r²SCAN gives AsGa (F-43m) ([211] tensile deformation with full transverse and shear relaxation) a bond distance r_Ga–As (bond with the largest elongation, ε_tensile = 0%) of 2.455 Å, a bond distance r_Ga–As (bond with the largest elongation, ε_tensile = 1%) of 2.467 Å, a bond distance r_Ga–As (bond with the largest elongation, ε_tensile = 2.5%) of 2.485 Å, a bond distance r_Ga–As (bond with the largest elongation, ε_tensile = 5%) of 2.520 Å, a bond distance r_Ga–As (bond with the largest elongation, ε_tensile = 7.5%) of 2.558 Å and a bond distance r_Ga–As (bond with the largest elongation, ε_tensile = 10%) of 2.606 Å.